{"compound": "cyclo[CCH₂CHCHCHCH₂CH₂CH]* → cyclo[CCHCH₂CH₂CHCHCHCH]* + H* on Si-terminated IrSi(011) (b < a < c)", "method": "RPBE//rev-vdW-DF2", "activation barrier from the adsorbed reactant [eV]": 0.53}
{"compound": "Ta(OH)₃⁺ formation from gas-phase TaO(OH)₃ (e⁻ + TaO(OH)₃ → Ta(OH)₃⁺ + O + 2e⁻)", "method": "ωB97M-V//ωB97X-D3(BJ)", "remark": "not checked against measurements", "thermochemical threshold energy at 0 K [eV]": 14.25}
{"compound": "GeCl₄ → GeCl₃ + Cl (gas phase)", "method": "r2SCAN-D4//ωB97X-D3(BJ)", "remark": "not checked against measurements", "bond dissociation energy at 0 K [eV]": 3.68}
{"compound": "GaF3(01-12) at its fivefold site", "system": "reaction Ga(HCOO)* + F* + HCOOH(g) → Ga(HCOO)2* + HF(g) at a top Ga atom (originally bonded to 5 F), 2.01 nm² cell", "method": "RPBE//r2SCAN+rVV10", "remark": "not checked against measurements; a state may be metastable", "reaction energy of the ligand's uptake [eV]": 0.48}
{"compound": "an isolated pair of neutral Li and Ca atoms", "system": "lowest electronic state found", "method": "scalar-relativistic r2SCAN", "energy of the next electron configuration found above the lowest (0.07 Å apart) [eV]": 0.98, "energy of the next electron configuration found above the lowest (0.1 Å apart) [eV]": 0.86, "energy of the next electron configuration found above the lowest (0.125 Å apart) [eV]": 1, "energy of the next electron configuration found above the lowest (0.7 Å apart) [eV]": 0.31, "energy of the next electron configuration found above the lowest (0.8 Å apart) [eV]": 0.04, "energy of the next electron configuration found above the lowest (0.9 Å apart) [eV]": 0.08}
{"compound": "cubic indium sesquioxide", "system": "complex of a hydrogen interstitial defect and the oxygen self-interstitial (Hᵢ–Oᵢ), charge 0, spin 1/2, about C1 symmetry, nucleus: O with 2 In at 2.13 to 2.18 Å and 1 O at 2.42 Å, part of the defect and with the most spin", "method": "HSE06", "remark": "this charge is never the stable one", "principal ¹⁷O hyperfine value (smallest in size) [MHz]": 79.0, "principal ¹⁷O hyperfine value (middle in size) [MHz]": 80.6, "principal ¹⁷O hyperfine value (largest in size) [MHz]": -277, "core-polarization part of the isotropic ¹⁷O hyperfine coupling [MHz]": 103}
{"compound": "a shorted capacitor of wurtzite Al0.67Sc0.33N (0001) between N-ended TaN(111) electrodes", "system": "8 cation planes thick, ordered alloy with zigzag chains of the rarer cation, rock-salt TaN strained to fit the film, abrupt single-domain model, planes counted from the interface that the polarization points away from", "method": "r2SCAN+rVV10", "remark": "not checked against measurements; the electrode is strained by up to 5.4%; an electrode reconstructed", "out-of-plane polar cation-anion offset in cation plane 7 [Å]": 0.49, "out-of-plane polar cation-anion offset in cation plane 8 [Å]": 0.51}
{"compound": "a vacancy of Ti in amorphous Ti42Si8N50", "system": "mean over sites", "method": "RPBE on r2SCAN geometries", "remark": "not checked against measurements; a learned potential made the glass; other atoms move most in some hops; sites were chosen for an easy hop of the host's atom", "barrier for a neighbouring Ti atom to hop in [eV]": 0.94}
{"compound": "bare C54-TiSi2(001)", "system": "reaction Mo(CO)6 → Mo(CO)5* + CO* (with further changes of bonds), 1.57 nm² cell", "method": "optB88-vdW//r2SCAN+rVV10", "remark": "r2SCAN+rVV10 missed its lab check on barriers; other bonds change too; the slab has a lower form", "transition-state energy (relative to the separated reactants) [eV]": -2.36}
{"compound": "polar orthorhombic (Pca21) Hf0.5Zr0.5O2 with Al on 6.25% of the cation sites and W on 3.12% of the cation sites", "system": "stress-free, one quasi-random Zr15Hf14Al2WO64 cell", "method": "HSE06", "remark": "not checked against measurements", "mean optical permittivity": 4.50}
{"compound": "Tl₃Ca", "space_group": "Pm3̄m, #221", "system": "r²SCAN geometry", "method": "r2SCAN", "mean Fermi velocity [×10⁵ m/s]": 11.1}
{"compound": "gaseous MnO", "system": "name: manganese monoxide", "method": "r2SCAN-D4//ωB97X-D3(BJ)", "remark": "not checked against measurements", "adiabatic ionization energy [eV]": 8.96, "vertical electron affinity [eV]": 1.07, "adiabatic electron affinity [eV]": 1.08, "anion vertical detachment energy [eV]": 1.12}
{"compound": "decomposition of adsorbed MoO₂(C₂H₅)I to adsorbed MoO₂I and adsorbed C₂H₅ on the Mo(110) surface", "method": "harmonic transition-state theory on r2SCAN+rVV10//rev-vdW-DF2", "remark": "the same calculation in rev-vdW-DF2 missed its lab check on barriers", "log10 of the forward rate constant in s⁻¹ (200 °C)": 7.7, "log10 of the forward rate constant in s⁻¹ (300 °C)": 8.6, "log10 of the forward rate constant in s⁻¹ (400 °C)": 9.2}
{"compound": "aqueous [Au(NH3)4]³⁺", "system": "square planar, singlet", "method": "B3LYP-D4/C-PCM with no outer waters", "bond length from Au to ammonia [Å]": 2.055}
{"compound": "the gas-phase dissociation BH(PH3) → BH + PH3", "method": "B2GP-PLYP-D3(BJ)//ωB97X-D3(BJ)", "remark": "not checked against measurements", "bond dissociation energy at 0 K [eV]": 0.92}
{"compound": "amorphous In-Ga-Zn oxide (In:Ga:Zn = 1:2:1)", "system": "O atom (bonded to 1 In, 1 Ga and 1 Zn; to 1 In, 2 Ga and 1 Zn without the defect; 2.09 Å from the defect) at interstitial H (charge +1; as a hydroxyl; nearest metals Zn at 2.4 Å, In at 2.6 Å, In at 2.6 Å, Ga at 2.9 Å and Ga at 3.0 Å)", "method": "LAK on r2SCAN geometries", "remark": "such values missed their lab check; a learned potential made the glass", "quadrupole coupling C_Q of ¹⁷O [MHz]": 4.19}